DFT results

BaSrSb [P4/nmm] was studied in hybrid DFT (HSE06) (remark: doubtful: it includes the strain energy of another functional's geometry), where its E_form equals -0.88 eV/atom.